Calculated properties

DFT (r2SCAN) run on Cl substituting for Si at the Σ5 (210)[001] symmetric tilt grain boundary in fluorite NiSi2, substituting for Si 0.9 Å from the boundary plane, one solute atom per 1.30 nm² (remark: not checked against measurements) finished: segregation energy E_seg (zero: solute substituting in bulk NiSi₂, negative: bound) = -2.02 eV